{"formula": "Hf2Si2Zr", "sg": "P4/mbm, no. 127", "xc": "r²SCAN, from the elastic constants", "vL (polycrystal) [km/s]": 5.48, "vt (polycrystal) [km/s]": 3.28, "elastic Debye temperature [K]": 409}
{"formula": "wolframite nickel tungstate", "xc": "r²SCAN+U, from the elastic constants", "vL (polycrystal) [km/s]": 5.89, "vt (polycrystal) [km/s]": 3.07, "elastic Debye temperature [K]": 459}
{"formula": "CuMnO2", "sg": "C2/m, no. 12", "xc": "r²SCAN+U, from the elastic constants", "vL (polycrystal) [km/s]": 5.87, "vt (polycrystal) [km/s]": 2.85, "elastic Debye temperature [K]": 399}
{"formula": "ordered HgSn0.5Si0.5As2", "sg": "I-4, no. 82", "xc": "r²SCAN, from the elastic constants", "vL (polycrystal) [km/s]": 3.84, "vt (polycrystal) [km/s]": 2.08, "elastic Debye temperature [K]": 230}
{"formula": "Na2O3P", "sg": "C2/m, no. 12", "xc": "r²SCAN, from the elastic constants", "vL (polycrystal) [km/s]": 5.42, "vt (polycrystal) [km/s]": 3.08, "elastic Debye temperature [K]": 420}
{"formula": "scheelite-type sodium pertechnetate", "sg": "I41/a, no. 88", "xc": "r²SCAN, from the elastic constants", "vL (polycrystal) [km/s]": 3.81, "vt (polycrystal) [km/s]": 2.09, "elastic Debye temperature [K]": 290}
{"formula": "HfMgN2", "sg": "I41/amd, no. 141", "xc": "r²SCAN, from the elastic constants", "vL (polycrystal) [km/s]": 6.96, "vt (polycrystal) [km/s]": 4.29, "elastic Debye temperature [K]": 627}
{"formula": "In2P4SnZn", "sg": "I-4, no. 82", "xc": "r²SCAN+rVV10, from the elastic constants", "vL (polycrystal) [km/s]": 5.16, "vt (polycrystal) [km/s]": 2.86, "elastic Debye temperature [K]": 326}